DFT results

PET-MAD-S 1.6+D3(BJ) (machine-learned potential) predicts that In$_{7}$GaSe$_{4}$S$_{4}$ [P3m1, trigonal] has an arithmetic mean of the Voigt and Reuss shear moduli of 16.70 GPa, a Hill-averaged Young's modulus of 42.62 GPa, a C11 of 76.36 GPa, a C12 of 26.91 GPa, a C13 of 12.91 GPa and a C33 of 43.24 GPa. HSE06 gives MgGa$_{2}$Se$_{2}$S$_{2}$ [C2, monoclinic] (in the unit cell of MgAl$_{2}$Se$_{2}$S$_{2}$) a computed band-gap energy of 2.70 eV. LDA gives CaLaGaSn [Amm2, orthorhombic] a formation energy from the elements of -0.69 eV atom⁻¹. r2SCAN+D3(BJ) gives Ti$_{2}$Zr$_{2}$S$_{7}$Se [P3m1, trigonal] (in the unit cell of Hf$_{2}$Zr$_{2}$S$_{7}$Se) a computed band-gap energy of 0.32 eV. LDA gives PbCO3 [Pmmn] a conduction-band effective mass of 1.36 m_0. optB88-vdW predicts that Pt$_{5}$Ag [P$\bar{6}$2m, hexagonal] (remark: without LO-TO splitting) has a highest-frequency Γ mode without LO–TO splitting of 175 cm^-1. HSE06 predicts that CaMgPH [P63mc] has a computed direct gap E$_{g}$,dir of 3.248 eV. r2SCAN+SOC gives ZrIrAs [P4/nmm, tetragonal] a N(E) within ~0.4 eV of E$_{F}$ of 0.533 states/eV per atom. HSE06 gives a 2D sheet of Sn$_{2}$SeTe a computed band-gap energy of 0.88 eV. HSE06 predicts that Sn$_{3}$Bi$_{2}$Se$_{3}$Te$_{3}$ [C2/m, monoclinic] (under biaxial strain of +1% in the (010) plane) has a computed band-gap energy of 0.00 eV. r2SCAN gives RaCr$_{2}$Bi$_{2}$ [I4/mmm, tetragonal] (under biaxial strain of -1% in the (110) plane) a mean atomic volume of 30.0 Å^3/atom. PBEsol predicts that KCo$_{2}$S$_{2}$ [I4/mmm, tetragonal] (remark: doubtful: it relaxed to a cell whose proportions differ from the given one's by over 8%) has a formation energy from the elements of -0.71 eV atom⁻¹. r2SCAN predicts that RuPt$_{2}$Ni$_{2}$Ga$_{5}$ [P4mm, tetragonal] (pressure: 2 GPa) has a volume strain ε$_{V}$ of -1.032 %. r2SCAN gives VReFe$_{4}$ [F$\bar{4}$3m, cubic] (+2% (001) biaxial strain, out-of-plane dimension fixed) (remark: doubtful) a N(E) within ~0.2 eV of E$_{F}$ of 0.936 states/eV per atom, a spin polarization around the Fermi energy of -43.32 %, a highest spin moment of any atom of 2.747 Bohr magnetons, an orbital part of the moment on the most strongly magnetic element of 0.063 Bohr magnetons, an E(ε) − E(0) of 11.04 meV/atom and a mean in-plane stress (negative in compression) of 6.910 GPa. HSE12 predicts that WRu$_{2}$Ni [P4/mmm, tetragonal] has a N(E) within ~0.2 eV of E$_{F}$ of 0.276 states/eV per atom and a mean magnitude of the group velocity on the Fermi surface of 8.545 10⁵ m/s. PET-MAD-S 1.6 (machine-learned potential) predicts that Ca$_{2}$N$_{2}$Cl [C2/c, monoclinic] has an arithmetic mean of the Voigt and Reuss shear moduli of 28.62 GPa, a Hill-averaged Young's modulus of 72.16 GPa, a polycrystalline Poisson's ratio ν (Hill average) of 0.261, a longitudinal sound velocity v$_{l}$ (polycrystalline) of 5.622 km/s, a polycrystalline shear wave velocity of 3.199 km/s and a Debye temperature from elastic wave velocities of 411.3 K.